p(2×2)-reconstructed Ge(100) slab (initially adsorbate-free, tilted dimers) with O added at a surface density of 3.1 nm⁻², recoil ejection of O from the surface, one trajectory with 7.963 eV imparted along the outward normal to O lying 0.13 Å below the uppermost atom and held to the surface by 2 O-Ge bonds, 1.28 nm² surface cell at 0 K
functional: r²SCAN molecular dynamics
maximum force opposing ejection of the O atom: 4.49 eV/Å
upward displacement of the O atom at maximum force: 1.43 Å
exit angle relative to the surface normal as the oxygen breaks free: 35 °
surface-parallel component of the O kinetic energy at escape: 0.25 eV
E_kin of the slab at the instant the ejected O clears the surface: 0.77 eV
greatest atomic displacement in the substrate at the instant the recoiling O escapes: 0.46 Å